{"formula": "Ta2Mn2Ir3Rh", "sg": "Fmmm", "xc": "PBEsol", "average bond length from Rh to its 12 closest atoms [Å]": 2.710}
{"formula": "Ti2Ir2Rh3Pt", "sg": "Fmmm", "xc": "r²SCAN", "average bond length from Rh to its 12 closest atoms [Å]": 2.718}
{"formula": "Au₃Fe₆IrRh₂", "sg": "C2/m, monoclinic", "xc": "r²SCAN", "average bond length from Rh to its 12 closest atoms [Å]": 2.735, "average bond length from Ir to its 12 closest atoms [Å]": 2.690}